We ran ωB97M-V/C-PCM//B3LYP-D4 on the aqueous cleavage of the W-O bond of WO2(OH)-OWO2OH (a cluster model of WO3) by OH⁻ (1 further explicit water, etchant at 1 mol/L, hydrolysis) (remark: this method missed its lab check; the change with temperature is unreliable; the metal has fewer neighbors than in many solids, so may react far more easily than its film; the metal may hold too few waters; with so few waters the barrier may be far off; ωB97M-V's barriers on metals are below measured ones; forms with a further bridge, which can be much lower, were left out) and found that its decadic logarithm of the Eyring–Polanyi rate per bond in s⁻¹ at 80 °C with etchant at 1 mol dm⁻³ is 7.5.
We ran harmonic transition-state theory on rev-vdW-DF2 on the reaction Mo(CO)₆* → Mo(CO)₅* + CO* on Si-terminated tetragonal MoSi₂(112) precovered with 4.8 H per nm² (1.65 nm² cell) (remark: this method missed its lab check on clean surfaces' barriers; any barrier to entering the layer is left out; may be too fast, as any rise to the separated fragments isn't counted) and found that its log₁₀ of the reaction probability per gas-surface collision at 300 °C, without blocking by the layer is -7.4.
When a freestanding NW (wire axis ∥ [110], D = 0.79 nm) of OsSi (No. 221) (16 atoms per repeat, as Os8Si8) is calculated with r2SCAN (remark: not checked against measurements; magnetic here, unlike the bulk, perhaps spuriously), the per-atom excess energy E$_{exc}$ vs. bulk (0 K) is 1.080 eV atom⁻¹ and the excess energy per unit nominal surface area at 0 K is 2.69 J/m².
When the band of the antisymmetric Si-N stretch of NH bonded to two Si (one mode per cell) at the reacting site after the step N-H* + SiCl4 → N-SiCl3* + HCl on β-Si3N4(0001) with 6.0 NH2 and 6.0 NH per nm² (1.5 nm² cell) is calculated with rev-vdW-DF2 (remark: the product may have lower forms), the avg. bond length (stretching bonds) is 1.693 Å.
When a Si atom (in a molecule with no bond to the surface; bonded to 3 O and C) of intact adsorbed SiMe(OMe)3 on α-cristobalite SiO$_{2}$(101) surface with 4.9 single silanol groups per nm² (coverage 0.61 per nm²) is calculated with r2SCAN on r2SCAN+rVV10 geometries, the atoms-in-molecules (AIM) charge on Si in the ground state is 3.10 e, the q$_{Bader}$(Si) with the core hole (hole charge included) is 2.98 e and the core-hole-induced increase in the adsorbate's Bader electron count (overestimates CT) is 0.07.
We ran HISS on a vacancy–In defect pair (VZn–InZn) in B4 ZnO (net spin 2 μB at charge +1 and 1 μB at charge 0) and found that its mass-weighted lattice relaxation ΔQ between the +1 and 0 charge states is 2.75 amu^½ Å and its largest shift in atomic position between the relaxed +1 and 0 charge states is 0.18 Å.
When the reaction Mo(C6H6)2* + O* → Mo(C6H6)* + cyclo[CH(O)CHCHCHCHCH]* on Mo(111) is calculated with r2SCAN+rVV10//rev-vdW-DF2 (remark: this method puts whole depositions too far uphill), the Δ$_{r}$E for separately adsorbed species is -3.33 eV.
When vanadium replacing In in GaInZnO$_{4}$ (No. 160) (ordered model, charge +1, 1 unpaired electron) is calculated with r2SCAN + T-matrix (remark: not checked against measurements; the defect's scattering is probably a little low; a charged defect's resonance can depend on the cell's size; leaves out scattering by the defect's spin or reorientation; the change in the bonds probably reaches beyond the atoms calculated; the real, disordered material conducts heat much less well), the frequency of the lowest phonon-scattering resonance, sharp or broad, determined from scattering phase shifts is 2.4 THz.